- HF-induced splitting of Ga(OH)2(H2O)-AsH2 (GaAs model cluster) at its Ga–As bond under aqueous conditions, no further explicit waters, etchant at 1 mol/L, a path on which the metal first binds the new group: ωB97M-V/C-PCM//B3LYP-D4 (remark: this method missed its lab check; the metal has fewer neighbors than in many solids, so may react far more easily than its film; the metal may hold too few waters; ωB97M-V's barriers on metals are below measured ones) ΔG‡ at 25 °C (maximum rise in G from the reactants or any prior minimum) 100.6 kJ/mol, log10(k_Eyring/s⁻¹) per bond at 25 °C with 1 mol/L etchant -4.8
- Ge-Si bond oxidation by H2O2 + HCl in water (SiGe, cluster model Ge(SiH3)2(OH)-SiH3), 3 extra explicit H2O, preassociated etchant at 1 mol/L, multistep oxidation: PBE0-D3(BJ)/SMD//B3LYP-D4 (remark: this method missed its lab check; ωB97M-V's barriers for Ge and SiGe are far above those from measured etch rates) ΔG‡ at 25 °C (maximum rise in G from the reactants or any prior minimum) 81.2 kJ/mol, per-bond log10 TST rate (rate in s⁻¹) for 1 M preassociated etchant at T = 25 °C -1.4
- the aqueous cleavage of the Si-O bond of Si(OH)2-O in the ring Si(OH)2O(SiH2O)4 (a cluster model of SiO2) by two HF, 3 further explicit waters, etchant at 1 mol/L, its parts already together, associative path: ωB97M-V/SMD//B3LYP-D4 (remark: this method missed its lab check) ΔG‡ at 25 °C (maximum rise in G from the reactants or any prior minimum) 50.5 kJ/mol, per-bond log10 TST rate (rate in s⁻¹) for 1 M preassociated etchant at T = 25 °C 4.0
- aqueous Al-N scission with OH⁻ as the etching species (AlF2(H2O)-NHAl(OH)2(H2O) cluster for AlN), reactants plus 3 explicit H2O, etchant conc. 1 M, hydrolysis route: LC-ωPBE-D3(BJ)/SMD//B3LYP-D4 (remark: this method missed its lab check; the metal has fewer neighbors than in many solids, so may react far more easily than its film; the metal may hold too few waters; ωB97M-V's barriers on metals are below measured ones; forms with a further bridge, which can be much lower, were left out) ΔG‡ at 25 °C (maximum rise in G from the reactants or any prior minimum) 41.7 kJ/mol, log10(k_Eyring/s⁻¹) per bond at 25 °C with 1 mol/L etchant 5.5